Calculated properties

According to RPBE ΔSCF on r2SCAN+rVV10 geometries, an O atom (bonded to C, and to Pt of the surface; accepting an H bond from O) of intact adsorbed hexafluoroacetylacetone (enol) on bare Pt(111) (coverage 0.94 per nm²) (remark: not checked against measurements) has a core-level O 1s binding-energy shift (relative to O bonded to C in gaseous Hhfac, after adding the adsorbate-free surface's work function) of -2.90 eV.
According to r2SCAN ΔSCF on HSE06 geometries, an O atom (bonded to 1 In at 2.08 Å and 2 Hf at 2.08 to 2.21 Å; 1.0 Å into the amorphous HfO2 from the interface) in a stack of a-HfO₂-coated a-InGaZn₄O₇ (remark: atoms' shifts narrowly missed their lab check; one small model of the interface) has a core-level shift (CLS) of O 1s from its mean binding energy at interior sites of the amorphous HfO₂ of -0.27 eV.
At the PBEsol ΔSCF on r2SCAN geometries level, an O atom (bonded to 1 Ti at 1.87 Å and 2 Hf at 2.07 to 2.27 Å; 2.0 Å from the defect's centre; 2.1 Å into the monoclinic HfO2(010) from the electrode's outer plane) at a Ti vacancy (in the electrode's outer plane) in a stack of TiN(001)/m-HfO₂(010)/TiN(001) stack with 3.7 extra O atoms per nm² (remark: atoms' shifts narrowly missed their lab check; one small model of the interface; includes a wider rearrangement of the stack; atoms move off their sites; the shift's zero is unsure by a few tenths of an eV) shows a BE(O 1s) − mean BE(O 1s in defect-free monoclinic HfO₂(010), 3–5.5 Å from the metal) of -0.03 eV, an initial-state contribution to the O 1s core-level shift relative to the average line 3 to 5.5 Å from the metal in defect-free monoclinic HfO₂(010) of 0.36 eV and a final-state relaxation contribution to the O 1s binding energy shift relative to the average for atoms 3 to 5.5 Å from the metal in pristine monoclinic HfO₂(010) of -0.39 eV.
According to LAK ΔSCF on r2SCAN geometries, an O atom (neighbours Zn at 2.01 Å (which has 5 O), In at 2.20 Å (6 O), In at 2.21 Å (6 O), In at 2.22 Å (4 O); 2.66 Å from the defect) at an O vacancy holding two H (charge 0; as two H on metals; the missing O was bonded to 3 In and 1 Zn; nearest metals In at 2.0 Å, Zn at 2.1 Å, In at 2.2 Å, In at 2.3 Å and Zn at 3.6 Å) in amorphous In-Ga-Zn oxide (In:Ga:Zn = 2:1:2) (remark: not checked against measurements; a learned potential made the glass) has an O 1s core-level shift (CLS) from the mean O binding energy in the pristine film of -0.41 eV.